DFT results

Calculations on sulfur at the oxygen position neighboring indium at the hafnium position in m-hafnium(IV) oxide (charge +1, on the O site with 3 Hf at 2.04 to 2.14 Å, atom: O with 1 S at 1.71 Å, 2 Hf at 2.13 to 2.19 Å and 1 In at 2.47 Å, 1.7 Å from the defect) with DFT (r2SCAN) yield a QTAIM atomic charge of O in the ground state of -1.17 e and a change in O Bader charge relative to the perfect crystal of 0.12 e.